A Ga atom (in C4H10Ga; bonded to 2 C, and to 2 Cl of the surface) of reacted GaEt3 (split into C4H10ClGa (with Cl from the slab, on Cl) and C2H5 (on Ge)) on Si0.5Ge0.5(100)-(2×1), with one Cl on each dimer atom (coverage 0.82 per nm²) was studied in PBEsol ΔSCF on r2SCAN+rVV10 geometries (remark: its lab check passed, but had no case like this; one random arrangement of the alloy; its calibration, in a metal, may not carry over; other products may be lower), where its binding energy E_b of the gallium 2p3/2 level with respect to the vacuum level of the surface without adsorbates (calibrated to one measured line) equals 1122.60 eV.
Within PBEsol ΔSCF on r2SCAN+rVV10 geometries, a surface Ga atom (bonded to 5 O, and to F of the adsorbate; 1.9 Å below the adsorbate-free surface's top heavy atom; Ga-O 1.88 to 2.12 Å, Ga-adsorbate F 2.06 Å) beside intact adsorbed MoF6 on hydroxylated β-Ga2O3(010), with 5.8 terminal OH and 5.8 bridging OH per nm² (coverage 0.73 per nm²) (remark: its lab check passed, but had no case like this; its calibration, in a metal, may not carry over; at best metastable, as a reacted form is lower; a bond of the surface opens) is found to have a binding energy E_b of the gallium 2p3/2 level with respect to the vacuum level of the surface without adsorbates (calibrated to one measured line) of 1122.77 eV.